| compound | space group | case | method | remark | calculated electronic band gap [eV] | expt. |
|---|---|---|---|---|---|---|
| orthorhombic Be3ZnO4 | Amm2, orthorhombic | strained +1.2% in shear between [001] and [010] | HSE06 hybrid DFT | - | 5.53 | - |
| HfO2 | Pa-3 | - | HSE06@PBE | - | 5.78 | HfO2 (monoclinic, P21/c): band gap 5.7 eV |
| Al4PAs2Sb | R3m | - | HSEsol | - | 1.00 | - |
| rhombohedral RbKSn2O3 | R-3m, rhombohedral | biaxially strained by +1% in the (0001) plane | HSE06@PBE | - | 1.67 | - |
| tetragonal TeCl2 | P4_2/mnm, tetragonal | - | DFT-LDA | - | 0.76 | - |
| In2Ga3AlSb6 | Cm | - | DFT-LDA | - | 0.00 | - |
| trigonal HfSnSe4 | P-3m1, trigonal | - | PBE+D3(BJ) | - | 0.28 | - |
| rhombohedral GaP | R-3m, rhombohedral | at 4 GPa | HSE06@PBE | - | 1.38 | GaP (cubic, F-43m) at ambient pressure: band gap 2.26 eV (300 K) |
| rhombohedral BaHgTe2 | R-3m, rhombohedral | lattice fixed to that of PbHgTe2 | DFT (PBEsol) | doubtful | 0.36 | - |
| ScNbC2 | R-3m | -0.5% biaxial strain in the (0001) plane | vdW-DF-C09 | - | 0.00 | - |
| Sn3Si5 | R3m | on the lattice of Ge3Si5 | DFT (PBEsol) | - | 0.00 | - |
| cubic InF3 | Pm-3m, cubic | - | DFT (PBEsol) | - | 3.90 | InF3 (R-3c): band gap 8.2 eV |